Simulation summary

Compound & Symmetry & System & Theory & Remark & Result \\
\hline
AlCl3 & R-3 & - & r²SCAN+D3(BJ) & doubtful & hole effective mass m$_h$* harmonically averaged over directions 3.140 m0 \\
hexagonal Zn$_4$RhIrSi$_2$ & #187 & - & HISS & - & DOS near E$_F$ (about ±0.2 eV) 0.145 states/eV per atom \\
monoclinic CrNbTe$_5$ & #11 & - & r2SCAN & - & magnetic moment per atom 0.42 Bohr magnetons per atom \\
monoclinic ordered ZnSe$_{0.5}$Te$_{0.5}$ & #8 & - & MACE-MPA-0+D3(BJ) (machine-learned potential) & - & bulk modulus 56 GPa \\
monoclinic In$_4$Bi$_3$LaO$_{12}$ & #6 & - & LDA & - & ΔE$_f$ -1.82 eV/atom \\
tetragonal Pt$_5$Ti$_3$ & #123 & - & HSE06 & - & calculated band gap 0.00 eV \\
cubic Pd$_2$Pt$_6$B & #225 & zinc substituting for platinum (Zn$_\text{Pt}$), 1 out of 24 & r2SCAN & - & substitution energy -1.17 eV \\
V5Se4 & I4/m & Si substituting for V (12-fold site), 10% Si & r2SCAN & - & cell length a 9.579 Å; c-axis lattice parameter 3.395 Å; average distance from the impurity site to the 12 nearest atoms 2.569 Å; relative change in volume per atom 8.628 % \\
rhombohedral Pt$_3$Mg$_2$Si & #166 & - & vdW-DF3-opt2 & - & DOS near E$_F$ (about ±0.4 eV) 0.265 states/eV per atom \\
hexagonal CaHSBr(11$\bar{2}$0) slab & #186 & slab thickness = 10.8 Å & LDA & - & ionization potential 6.30 eV \\
KLiZnO2 & C2/m & - & HISS & - & calculated lowest direct bandgap 4.776 eV \\
monoclinic ordered ZrPtS$_{1.5}$Se$_{2.5}$ & #6 & - & r²SCAN+rVV10 & - & mean S–neighbor distance (3 nearest neighbors) 2.472 Å \\